Relaxed structures from a DFT study of Ni(iPr-dad)2 adsorbed on Ni/Si-terminated NiSi(111) precovered with 2.6 Si per nm²

They can include metastable forms and reference structures, such as a clean host or a free molecule. Learned potentials proposed many of the starting structures, and made any amorphous part.

A slab (C16H32N4Ni57Si68), relaxed in rev-vdW-DF2 with the first 68 atoms held:
177
Lattice="12.7812 0 0 -2.3901 12.0786 0 0 0 30" pbc="T T F"
Si 12.391 1.375 6
Si 5.402 4.395 6
Si 11.195 7.415 6
Si 4.207 10.434 6
Ni 7.761 0.351 6.214
Ni 0.773 3.371 6.214
Ni 6.566 6.391 6.214
Ni -0.422 9.41 6.214
Si 2.795 2.331 6.349
Si 8.588 5.351 6.349
Si 1.6 8.37 6.349
Si 7.393 11.39 6.349
Si 8.068 2.721 6.425
Si 1.08 5.741 6.425
Si 6.873 8.76 6.425
Si -0.115 11.78 6.425
Ni 10.09 1.681 6.56
Ni 3.102 4.701 6.56
Ni 8.895 7.721 6.56
Ni 1.907 10.74 6.56
Si 5.46 0.657 6.774
Si 11.253 3.677 6.774
Si 4.265 6.697 6.774
Si 10.058 9.716 6.774
Ni 4.741 2.824 7.511
Ni 10.534 5.844 7.511
Ni 3.546 8.863 7.511
Ni 9.339 11.883 7.511
Ni 1.213 1.257 7.78
Ni 7.007 4.277 7.78
Ni 0.018 7.296 7.78
Ni 5.811 10.316 7.78
Si 7.483 0.404 8.517
Si 0.494 3.424 8.517
Si 6.288 6.443 8.517
Si -0.701 9.463 8.517
Ni 8.646 2.4 8.731
Ni 1.658 5.42 8.731
Ni 7.451 8.439 8.731
Ni 0.463 11.459 8.731
Si 10.668 1.36 8.866
Si 3.16 1.75 8.942
Si 3.68 4.379 8.866
Si 8.953 4.77 8.942
Si 9.473 7.399 8.866
Si 1.965 7.789 8.942
Si 2.485 10.419 8.866
Si 7.758 10.809 8.942
Ni 5.182 0.71 9.077
Ni 10.975 3.73 9.077
Ni 3.987 6.749 9.077
Ni 9.78 9.769 9.077
Si 6.345 2.706 9.291
Si -0.643 5.725 9.291
Si 5.15 8.745 9.291
Si -1.838 11.765 9.291
Ni -0.167 1.853 10.028
Ni 5.627 4.873 10.028
Ni -1.362 7.892 10.028
Ni 4.432 10.912 10.028
Ni 9.087 0.286 10.296
Ni 2.099 3.305 10.296
Ni 7.892 6.325 10.296
Ni 0.903 9.345 10.296
Si 8.368 2.453 11.033
Si 1.38 5.472 11.033
Si 7.173 8.492 11.033
Si 0.185 11.512 11.033
Ni 3.739 1.424 11.235
Ni 2.542 7.468 11.236
Ni 9.532 4.448 11.258
Ni 8.33 10.496 11.295
Si 5.751 0.369 11.409
Si 11.542 3.385 11.433
Si 4.539 6.406 11.397
Si 9.852 6.804 11.432
Si 10.36 9.44 11.4
Si 11.027 0.782 11.453
Si 4.041 3.791 11.452
Si 2.851 9.83 11.456
Ni 6.061 2.747 11.601
Ni -0.92 5.764 11.61
Ni 4.877 8.798 11.62
Ni -2.12 11.81 11.602
Si 1.446 1.728 11.796
Si 7.245 4.732 11.797
Si 0.255 7.76 11.793
Si 6.05 10.784 11.815
Ni 7.696 0.882 12.539
Ni 0.705 3.903 12.547
Ni 6.491 6.891 12.486
Ni -0.474 9.937 12.531
Ni 8.744 8.335 12.735
Ni 9.908 2.302 12.831
Ni 2.918 5.312 12.813
Ni 1.727 11.349 12.816
Si 3.463 1.442 13.573
Si 9.207 4.5 13.611
Si 2.28 7.472 13.581
Ni 11.456 0.422 13.71
Ni 4.482 3.488 13.734
Ni 10.254 6.519 13.735
Ni 3.302 9.511 13.739
Si 8.039 10.395 13.736
Ni 1.056 1.593 13.998
Si 6.303 2.227 13.994
Si 11.901 2.76 14.033
Ni 6.847 4.659 14.007
Si -0.729 5.214 14.001
Si 4.906 5.816 13.957
Ni -0.14 7.626 13.994
Si 5.164 8.25 13.996
Si 10.705 8.81 13.965
Ni 5.639 10.656 14.021
Si -1.889 11.251 13.956
Si 3.712 11.848 13.965
Si 9.259 0.528 14.319
Si 2.256 3.558 14.343
Si 7.989 6.758 14.3
Si 1.068 9.587 14.333
Si 0.223 11.78 14.948
Si 8.431 2.717 14.978
Si 1.407 5.741 14.955
Si 7.08 8.805 15.371
H 6.539 5.638 16.273
H 4.922 11.328 16.31
H 9.311 9.694 16.362
H 2.552 11.044 16.91
H -2.176 11.742 16.919
H 3.739 6.56 17.032
H 2.99 8.994 17.028
H -1.139 9.379 16.975
H 4.502 4.596 17.123
C 4.467 7.363 17.193
C 4.041 8.739 17.195
H 8.876 11.949 17.269
C 6.316 5.812 17.363
N 5.74 7.152 17.407
N 4.968 9.63 17.432
C 9.59 9.891 17.41
C 4.699 11.062 17.38
H 5.545 0.466 17.619
H 10.691 8.02 17.616
C 9.783 11.401 17.566
H 8.321 6.562 17.719
Ni 6.723 8.837 17.737
C 10.867 9.103 17.706
C 3.25 11.449 17.657
H 5.902 3.74 17.771
C 5.365 4.699 17.798
H 8.143 4.795 17.885
H 7.974 0.845 18.007
H 6.717 11.548 18.013
C 7.658 5.763 18.083
N 8.444 9.426 18.232
C 5.685 11.851 18.233
H 10.034 11.667 18.605
H -1.52 9.315 18.712
H 2.931 11.108 18.657
H 4.998 4.867 18.824
H 7.541 5.884 19.171
H 5.503 11.7 19.308
C 8.631 9.486 19.549
H 4.53 8.001 19.669
N 6.466 8.709 19.704
H 9.57 9.832 19.985
C 5.269 8.281 20.436
C 7.544 9.087 20.352
H 4.451 10.292 20.631
H 5.963 6.229 20.694
C 5.542 7.044 21.298
C 4.672 9.422 21.265
H 7.604 9.099 21.446
H 3.734 9.093 21.737
H 4.605 6.689 21.752
H 6.248 7.27 22.111
H 5.361 9.741 22.062

A slab (C16H32N4Ni57Si68), relaxed in rev-vdW-DF2 with the first 68 atoms held:
177
Lattice="12.7812 0 0 -2.3901 12.0786 0 0 0 30" pbc="T T F"
Si 12.391 1.375 6
Si 5.402 4.395 6
Si 11.195 7.415 6
Si 4.207 10.434 6
Ni 7.761 0.351 6.214
Ni 0.773 3.371 6.214
Ni 6.566 6.391 6.214
Ni -0.422 9.41 6.214
Si 2.795 2.331 6.349
Si 8.588 5.351 6.349
Si 1.6 8.37 6.349
Si 7.393 11.39 6.349
Si 8.068 2.721 6.425
Si 1.08 5.741 6.425
Si 6.873 8.76 6.425
Si -0.115 11.78 6.425
Ni 10.09 1.681 6.56
Ni 3.102 4.701 6.56
Ni 8.895 7.721 6.56
Ni 1.907 10.74 6.56
Si 5.46 0.657 6.774
Si 11.253 3.677 6.774
Si 4.265 6.697 6.774
Si 10.058 9.716 6.774
Ni 4.741 2.824 7.511
Ni 10.534 5.844 7.511
Ni 3.546 8.863 7.511
Ni 9.339 11.883 7.511
Ni 1.213 1.257 7.78
Ni 7.007 4.277 7.78
Ni 0.018 7.296 7.78
Ni 5.811 10.316 7.78
Si 7.483 0.404 8.517
Si 0.494 3.424 8.517
Si 6.288 6.443 8.517
Si -0.701 9.463 8.517
Ni 8.646 2.4 8.731
Ni 1.658 5.42 8.731
Ni 7.451 8.439 8.731
Ni 0.463 11.459 8.731
Si 10.668 1.36 8.866
Si 3.16 1.75 8.942
Si 3.68 4.379 8.866
Si 8.953 4.77 8.942
Si 9.473 7.399 8.866
Si 1.965 7.789 8.942
Si 2.485 10.419 8.866
Si 7.758 10.809 8.942
Ni 5.182 0.71 9.077
Ni 10.975 3.73 9.077
Ni 3.987 6.749 9.077
Ni 9.78 9.769 9.077
Si 6.345 2.706 9.291
Si -0.643 5.725 9.291
Si 5.15 8.745 9.291
Si -1.838 11.765 9.291
Ni -0.167 1.853 10.028
Ni 5.627 4.873 10.028
Ni -1.362 7.892 10.028
Ni 4.432 10.912 10.028
Ni 9.087 0.286 10.296
Ni 2.099 3.305 10.296
Ni 7.892 6.325 10.296
Ni 0.903 9.345 10.296
Si 8.368 2.453 11.033
Si 1.38 5.472 11.033
Si 7.173 8.492 11.033
Si 0.185 11.512 11.033
Ni 9.529 4.445 11.238
Ni 8.336 10.486 11.239
Ni 3.731 1.429 11.294
Ni 2.546 7.469 11.25
Si 5.761 0.379 11.415
Si 11.531 3.382 11.408
Si 4.046 3.796 11.446
Si 4.561 6.41 11.425
Si 10.328 9.415 11.409
Si 2.857 9.831 11.435
Si 11.034 0.769 11.452
Si 9.834 6.811 11.455
Ni 6.068 2.75 11.607
Ni -0.928 5.764 11.601
Ni 4.873 8.788 11.604
Ni -2.112 11.812 11.606
Si 1.447 1.721 11.823
Si 7.239 4.748 11.801
Si 0.257 7.748 11.792
Si 6.049 10.781 11.794
Ni 7.71 0.881 12.54
Ni 0.694 3.893 12.514
Ni 6.501 6.925 12.546
Ni -0.498 9.908 12.47
Ni 9.916 2.285 12.818
Ni 2.93 5.327 12.809
Ni 8.719 8.332 12.822
Ni 1.747 11.352 12.778
Si 9.254 4.455 13.58
Si 2.232 7.511 13.593
Si 8.076 10.488 13.584
Ni 11.502 0.441 13.728
Si 3.452 1.372 13.705
Ni 4.479 3.461 13.715
Ni 10.277 6.501 13.732
Ni 3.266 9.533 13.716
Si 6.3 2.198 13.984
Si 11.899 2.779 13.987
Ni 6.847 4.612 14.005
Si -0.686 5.23 13.99
Si 4.918 5.793 14.033
Ni -0.142 7.644 14.001
Si 5.074 8.243 13.989
Si 10.72 8.83 14.01
Ni 5.658 10.647 13.995
Si -1.782 11.269 13.972
Si 3.728 11.834 13.986
Ni 1.056 1.607 14.052
Si 2.254 3.581 14.246
Si 9.266 0.525 14.333
Si 8.05 6.576 14.343
Si 0.973 9.706 14.284
Si 8.425 2.712 14.972
Si 1.442 5.761 14.976
Si 7.208 8.759 14.966
Si 0.193 11.805 15.314
H 9.777 11.285 16.196
H 3.934 3.236 16.309
H 2.475 10.642 16.342
H 3.048 8.287 16.74
H 12.138 1.952 16.924
H 1.272 3.621 16.994
H 4.75 10.226 17.005
C 0.381 1.607 17.088
C 1.468 2.554 17.14
H 5.227 1.335 17.159
H 1.339 8.569 17.157
H -1.316 9.777 17.25
N 0.681 0.356 17.327
C 10.022 11.404 17.278
N 2.649 2.077 17.437
C 3.821 2.963 17.386
C 2.376 8.806 17.441
C 2.631 10.313 17.382
H 10.64 0.611 17.496
H 9.792 9.286 17.616
Ni 2.592 0.117 17.69
H 5.957 2.871 17.688
C 5.08 2.217 17.799
H 2.761 4.834 17.849
C 10.548 10.067 17.785
C 4.075 10.655 17.761
H 4.241 11.742 17.779
H 8.002 10.989 17.904
H 4.524 4.912 17.978
C 8.721 11.818 17.973
C 3.65 4.27 18.165
N 1.62 11.032 18.193
H 2.559 8.413 18.454
H 4.358 10.239 18.74
H 5.018 1.881 18.847
H -2.001 10.111 18.86
H 8.893 12.045 19.037
H 3.586 4.081 19.247
C 1.753 10.884 19.507
N 2.316 0.199 19.66
H 0.723 1.51 19.65
H 2.549 10.278 19.944
C 0.821 11.569 20.309
C 1.351 1.013 20.407
H 2.724 2.691 20.587
H 10.358 11.428 20.708
C 2.053 2.102 21.225
C 0.444 0.149 21.291
H 0.861 11.524 21.404
H 12.436 0.769 21.74
H 1.309 2.781 21.669
H 2.647 1.665 22.043
H -1.375 11.762 22.109

A slab (C16H32N4Ni57Si68), relaxed in rev-vdW-DF2 with the first 68 atoms held:
177
Lattice="12.7812 0 0 -2.3901 12.0786 0 0 0 30" pbc="T T F"
Si 12.391 1.375 6
Si 5.402 4.395 6
Si 11.195 7.415 6
Si 4.207 10.434 6
Ni 7.761 0.351 6.214
Ni 0.773 3.371 6.214
Ni 6.566 6.391 6.214
Ni -0.422 9.41 6.214
Si 2.795 2.331 6.349
Si 8.588 5.351 6.349
Si 1.6 8.37 6.349
Si 7.393 11.39 6.349
Si 8.068 2.721 6.425
Si 1.08 5.741 6.425
Si 6.873 8.76 6.425
Si -0.115 11.78 6.425
Ni 10.09 1.681 6.56
Ni 3.102 4.701 6.56
Ni 8.895 7.721 6.56
Ni 1.907 10.74 6.56
Si 5.46 0.657 6.774
Si 11.253 3.677 6.774
Si 4.265 6.697 6.774
Si 10.058 9.716 6.774
Ni 4.741 2.824 7.511
Ni 10.534 5.844 7.511
Ni 3.546 8.863 7.511
Ni 9.339 11.883 7.511
Ni 1.213 1.257 7.78
Ni 7.007 4.277 7.78
Ni 0.018 7.296 7.78
Ni 5.811 10.316 7.78
Si 7.483 0.404 8.517
Si 0.494 3.424 8.517
Si 6.288 6.443 8.517
Si -0.701 9.463 8.517
Ni 8.646 2.4 8.731
Ni 1.658 5.42 8.731
Ni 7.451 8.439 8.731
Ni 0.463 11.459 8.731
Si 10.668 1.36 8.866
Si 3.16 1.75 8.942
Si 3.68 4.379 8.866
Si 8.953 4.77 8.942
Si 9.473 7.399 8.866
Si 1.965 7.789 8.942
Si 2.485 10.419 8.866
Si 7.758 10.809 8.942
Ni 5.182 0.71 9.077
Ni 10.975 3.73 9.077
Ni 3.987 6.749 9.077
Ni 9.78 9.769 9.077
Si 6.345 2.706 9.291
Si -0.643 5.725 9.291
Si 5.15 8.745 9.291
Si -1.838 11.765 9.291
Ni -0.167 1.853 10.028
Ni 5.627 4.873 10.028
Ni -1.362 7.892 10.028
Ni 4.432 10.912 10.028
Ni 9.087 0.286 10.296
Ni 2.099 3.305 10.296
Ni 7.892 6.325 10.296
Ni 0.903 9.345 10.296
Si 8.368 2.453 11.033
Si 1.38 5.472 11.033
Si 7.173 8.492 11.033
Si 0.185 11.512 11.033
Ni 3.741 1.424 11.242
Ni 9.536 4.448 11.246
Ni 2.546 7.469 11.242
Ni 8.342 10.476 11.211
Si 5.751 0.365 11.424
Si 11.547 3.389 11.425
Si 4.041 3.792 11.45
Si 4.542 6.404 11.406
Si 10.357 9.433 11.425
Si 11.032 0.776 11.456
Si 9.826 6.822 11.463
Si 2.853 9.832 11.45
Ni 6.065 2.746 11.601
Ni -0.926 5.773 11.604
Ni 4.881 8.795 11.622
Ni -2.117 11.813 11.609
Si 1.45 1.727 11.799
Si 7.25 4.732 11.791
Si 0.252 7.764 11.796
Si 6.046 10.788 11.792
Ni 7.701 0.874 12.528
Ni 0.711 3.902 12.536
Ni 6.5 6.886 12.476
Ni -0.479 9.945 12.541
Ni 9.917 2.296 12.822
Ni 2.932 5.316 12.823
Ni 1.738 11.348 12.82
Ni 8.726 8.343 12.865
Si 8.055 10.541 13.498
Si 3.464 1.431 13.586
Si 9.255 4.461 13.591
Si 2.258 7.472 13.584
Ni 11.478 0.474 13.744
Ni 4.489 3.469 13.721
Ni 10.268 6.5 13.731
Ni 3.296 9.509 13.729
Ni 1.059 1.594 14.003
Si 6.31 2.194 13.991
Si 11.911 2.784 14.032
Ni 6.856 4.598 13.998
Si -0.697 5.221 13.984
Si 4.945 5.786 13.99
Ni -0.131 7.629 14.001
Si 5.083 8.196 14.014
Si 10.734 8.824 14.012
Ni 5.679 10.636 14.013
Si -1.88 11.268 14.003
Si 3.739 11.828 14.015
Si 9.245 0.557 14.338
Si 2.259 3.557 14.327
Si 8.006 6.578 14.33
Si 1.069 9.596 14.339
Si 7.222 8.771 14.88
Si 8.425 2.744 15.007
Si 1.423 5.737 14.977
Si 0.247 11.78 14.989
H 5.453 10.408 16.306
H 10.582 6.446 16.566
H 4.503 3.785 16.69
H 9.713 8.453 16.712
H 8.058 10.411 16.681
C 7.699 9.379 16.835
H 6.501 5.171 17.124
H 4.025 5.458 17.067
C 8.716 8.4 17.168
H 3.877 8.785 17.291
C 5.503 10.211 17.413
C 4.48 4.547 17.485
H 3.363 10.472 17.55
N 6.523 9.18 17.578
H 7.515 0.24 17.738
C 10.616 6.382 17.665
H 6.85 11.923 17.695
H 6.654 2.814 17.759
C 4.121 9.72 17.819
H 8.715 5.416 17.851
H 11.176 5.47 17.921
C 5.899 4.825 17.983
H 11.183 7.246 18.048
N 8.341 7.44 17.962
C 5.869 11.564 18.039
H 3.838 4.179 18.3
C 9.224 6.3 18.28
C 6.549 3.563 18.559
Ni 6.551 7.673 18.637
N 5.882 5.946 18.943
H 4.054 9.528 18.901
H 7.549 3.771 18.966
H 5.886 11.513 19.138
H 5.933 3.12 19.357
C 9.294 6.134 19.8
H 9.854 5.222 20.053
C 5.26 5.799 20.104
H 7.929 9.622 20.137
H 8.289 6.066 20.238
H 9.812 6.995 20.25
N 5.815 8.015 20.337
H 4.792 4.859 20.407
H 5.504 10.051 20.448
C 5.236 6.961 20.9
C 5.99 9.279 21.068
C 7.483 9.614 21.141
H 7.629 10.602 21.6
H 8.012 8.863 21.748
H 4.795 6.986 21.897
H 4.266 9.114 22.41
C 5.346 9.319 22.451
H 5.479 10.324 22.875
H 5.816 8.602 23.141

A slab (C16H32N4Ni57Si68), relaxed in rev-vdW-DF2 with the first 68 atoms held:
177
Lattice="12.7812 0 0 -2.3901 12.0786 0 0 0 30" pbc="T T F"
Si 12.391 1.375 6
Si 5.402 4.395 6
Si 11.195 7.415 6
Si 4.207 10.434 6
Ni 7.761 0.351 6.214
Ni 0.773 3.371 6.214
Ni 6.566 6.391 6.214
Ni -0.422 9.41 6.214
Si 2.795 2.331 6.349
Si 8.588 5.351 6.349
Si 1.6 8.37 6.349
Si 7.393 11.39 6.349
Si 8.068 2.721 6.425
Si 1.08 5.741 6.425
Si 6.873 8.76 6.425
Si -0.115 11.78 6.425
Ni 10.09 1.681 6.56
Ni 3.102 4.701 6.56
Ni 8.895 7.721 6.56
Ni 1.907 10.74 6.56
Si 5.46 0.657 6.774
Si 11.253 3.677 6.774
Si 4.265 6.697 6.774
Si 10.058 9.716 6.774
Ni 4.741 2.824 7.511
Ni 10.534 5.844 7.511
Ni 3.546 8.863 7.511
Ni 9.339 11.883 7.511
Ni 1.213 1.257 7.78
Ni 7.007 4.277 7.78
Ni 0.018 7.296 7.78
Ni 5.811 10.316 7.78
Si 7.483 0.404 8.517
Si 0.494 3.424 8.517
Si 6.288 6.443 8.517
Si -0.701 9.463 8.517
Ni 8.646 2.4 8.731
Ni 1.658 5.42 8.731
Ni 7.451 8.439 8.731
Ni 0.463 11.459 8.731
Si 10.668 1.36 8.866
Si 3.16 1.75 8.942
Si 3.68 4.379 8.866
Si 8.953 4.77 8.942
Si 9.473 7.399 8.866
Si 1.965 7.789 8.942
Si 2.485 10.419 8.866
Si 7.758 10.809 8.942
Ni 5.182 0.71 9.077
Ni 10.975 3.73 9.077
Ni 3.987 6.749 9.077
Ni 9.78 9.769 9.077
Si 6.345 2.706 9.291
Si -0.643 5.725 9.291
Si 5.15 8.745 9.291
Si -1.838 11.765 9.291
Ni -0.167 1.853 10.028
Ni 5.627 4.873 10.028
Ni -1.362 7.892 10.028
Ni 4.432 10.912 10.028
Ni 9.087 0.286 10.296
Ni 2.099 3.305 10.296
Ni 7.892 6.325 10.296
Ni 0.903 9.345 10.296
Si 8.368 2.453 11.033
Si 1.38 5.472 11.033
Si 7.173 8.492 11.033
Si 0.185 11.512 11.033
Ni 3.74 1.429 11.249
Ni 9.532 4.446 11.238
Ni 8.336 10.483 11.238
Ni 2.538 7.47 11.298
Si 5.753 0.37 11.424
Si 11.523 3.376 11.41
Si 4.05 3.791 11.434
Si 4.564 6.418 11.411
Si 10.34 9.421 11.411
Si 2.849 9.836 11.447
Si 11.029 0.771 11.456
Si 9.839 6.807 11.455
Ni 6.067 2.748 11.601
Ni -0.917 5.773 11.61
Ni 4.871 8.79 11.608
Ni -2.123 11.801 11.601
Si 1.452 1.707 11.793
Si 7.245 4.74 11.792
Si 0.255 7.76 11.81
Si 6.047 10.785 11.796
Ni 7.699 0.884 12.542
Ni 0.696 3.867 12.472
Ni 6.513 6.918 12.533
Ni -0.495 9.93 12.523
Ni 9.915 2.292 12.823
Ni 2.94 5.313 12.781
Ni 8.72 8.322 12.819
Ni 1.73 11.36 12.816
Si 3.425 1.467 13.593
Si 9.271 4.449 13.584
Si 8.06 10.491 13.582
Ni 11.472 0.459 13.731
Ni 4.459 3.49 13.708
Ni 10.308 6.482 13.74
Si 2.253 7.411 13.718
Ni 3.28 9.495 13.713
Ni 1.053 1.604 14.005
Si 6.268 2.201 13.979
Si 11.913 2.788 14.018
Ni 6.853 4.606 13.992
Si -0.589 5.223 13.976
Si 4.924 5.795 13.973
Ni -0.138 7.641 14.019
Si 5.102 8.236 13.985
Si 10.704 8.82 13.987
Ni 5.653 10.649 13.996
Si -1.876 11.27 13.989
Si 3.724 11.831 14.01
Si 9.246 0.533 14.342
Si 2.168 3.663 14.289
Si 8.06 6.567 14.326
Si 1.063 9.607 14.283
Si 8.397 2.714 14.956
Si 7.222 8.754 14.978
Si 0.244 11.802 14.991
Si 1.374 5.763 15.32
H 10.996 6.104 16.061
H 3.677 4.66 16.262
H 4.75 2.528 16.619
H 3.111 10.449 16.598
H -1.203 8.789 16.929
H 6.024 4.712 17.016
H 3.947 8.111 16.969
C -0.306 8.189 17.105
H 3.058 2.389 17.153
C 11.168 6.161 17.169
H 9.761 7.855 17.248
C 0.978 8.828 17.245
H 1.056 9.915 17.152
H -0.613 4.23 17.286
C 3.908 4.393 17.305
N -0.347 6.893 17.313
C 4.024 2.869 17.373
H 10.389 4.163 17.355
H 5.161 6.169 17.545
H 9.054 6.27 17.556
N 1.98 8.058 17.568
C 3.456 10.111 17.586
C 11.273 4.731 17.684
C 5.224 5.08 17.678
Ni 1.41 6.159 17.697
C 9.946 6.888 17.737
H 4.514 10.399 17.67
C 3.336 8.6 17.756
N 2.771 4.89 18.114
H 4.376 2.522 18.358
H 2.893 10.649 18.367
H 5.507 4.866 18.721
H 11.321 4.697 18.783
H 10.038 7.051 18.823
C 3.873 8.167 19.123
H 4.946 8.401 19.191
H 3.738 7.092 19.287
C 2.806 4.552 19.398
N 0.968 5.919 19.62
H -0.86 6.865 19.701
H 3.589 3.907 19.803
H 3.35 8.71 19.925
H 0.886 8.565 20.098
C 1.799 5.095 20.219
C -0.055 6.623 20.408
C 0.512 7.95 20.926
H 11.803 4.802 21.187
H 1.736 4.851 21.284
C -0.656 5.792 21.543
H -0.27 8.515 21.456
H 1.344 7.766 21.624
H 11.246 6.313 21.948
H 0.05 5.65 22.375
